- MgLuNi2P2 (P-3m1), fixed MgLaNi2P2 cell: r²SCAN resistivity times mean free path, ρλ (along c) 18.13 10⁻¹⁶ Ω m²
- Sc2Co (I4/mcm), fixed Nb2Co cell: LDA calculated band gap 0.00 eV
- ZrNbAl4 (F-43m): r²SCAN density of states within about 0.2 eV of the Fermi level 0.360 states/eV per atom
- InB4P3As2 (R3m), at 6 GPa: MACE-MPA-0 (machine-learned potential) (remark: without LO-TO splitting) highest zone-center phonon 663 cm⁻¹
- Zr2ZnAl (I4/mmm): TM density of states within about 0.2 eV of the Fermi level 0.766 states/eV per atom, mean Fermi velocity 3.796 10⁵ m/s
- BaCaBeSb2 (Cmc21), external pressure of 2 GPa: HSE volume 28.6 Å³ per atom
- NaAuTe (P63mc): PET-MAD-S 1.6 (machine-learned potential) (remark: doubtful) shear modulus (Hill average) 11.41 GPa, Young's modulus (Hill average) 30.86 GPa, elastic constant C11 93.38 GPa, elastic constant C12 62.07 GPa, elastic constant C13 11.28 GPa, elastic constant C33 31.19 GPa
- Na2TaBiO6 (R3), (10-10) biaxial strain, ε = -0.8%: GGA-PBEsol lowest optical phonon at the zone centre (negative if imaginary) 32.56 cm⁻¹, mean electronic relative permittivity 5.858, long-wavelength refractive index (mean over directions) 2.420
- 3R-MoSSe, (0001) biaxial strain, ε = +1.5%: rev-vdW-DF2 volume 19.5 Å³ per atom
- YAuGa (P63/mmc): GGA-PBEsol bulk modulus 99 GPa
- NbRuIrCo (Pmmm), +1.6% biaxial strain in the (001) plane: HSE03+SOC calculated band gap 0.00 eV
- BeZn5S4Se2 (P3m1): DD-PBE0 calculated band gap 3.10 eV
- TaW3Ag2 (Cmmm): r²SCAN calculated band gap 0.00 eV
- ordered Mg0.5Zn0.5O (Pmmn), (100) biaxial strain, ε = +0.75%: r²SCAN energy relative to the unstrained cell 1.159 meV/atom, mean in-plane stress, positive in tension 2.667 GPa
- ordered NbZr0.5Ti0.5S2Se2 (C2/m): rVV10 (remark: without LO-TO splitting) highest zone-center phonon 334 cm⁻¹
- ZnAl4As4S (R3m): r2SCAN+rVV10 electron effective mass 0.34 electron masses
- ordered Cd0.25Hg0.25Zn0.5Te0.5Se0.5 (P2): PBE0 volume 28.9 Å³ per atom
- Ru2CuAl (P4/mmm): HSE calculated band gap 0.00 eV
- NaIn2I3 (Immm): GGA-PBEsol mean electronic relative permittivity 6.526, long-wavelength refractive index (mean over directions) 2.555
- BaAu2O2 (I41/amd): GGA-PBEsol elastic constant C13 69.74 GPa, elastic constant C33 171.7 GPa, elastic constant C44 2.08 GPa, Poisson's ratio (Hill average) 0.433
- NaPt2S3 (R-3m): HSE calculated band gap 2.03 eV
- FeSeS (Pmn21): SOGGA lowest optical phonon at the zone centre (negative if imaginary) 164.6 cm⁻¹
- InAl3PSb3 (R3m): OFR2 electron effective mass 0.10 electron masses
- ordered PbGe0.5Si3.5 (R3m): SevenNet-0 (machine-learned potential) (remark: doubtful: it relaxed to a cell whose proportions differ from the given one's by over 8%) volume 24.6 Å³ per atom